Computed values

| Crystal | Symmetry | Case | Theory | Result |
|---|---|---|---|---|
| α-As2Se3 | - | Rh-for-As substitution (Rh_As), occupying 4e with 3 Se neighbours at an average 2.42 Å | HSE06 hybrid DFT | shortest Rh–Se bond length, q = +2 2.38 Å; Rh dopant offset from the lattice site at q = +2 1.08 Å; shortest Rh–Se bond length, q = 0 2.35 Å; Rh dopant offset from the lattice site at q = 0 0.50 Å; shortest Rh–Se bond length, q = -1 2.45 Å; Rh dopant offset from the lattice site at q = -1 0.52 Å |
| MgZnSe2 | P-4m2 | Rh on Mg's site, an ordered alloy | r2SCAN+rVV10 | shortest Rh–Se bond length, q = +2 2.41 Å; Rh dopant offset from the lattice site at q = +2 0.01 Å; shortest Rh–Se bond length, q = +1 2.45 Å; Rh dopant offset from the lattice site at q = +1 0.02 Å; shortest Rh–Se bond length, q = 0 2.52 Å; Rh dopant offset from the lattice site at q = 0 0.01 Å |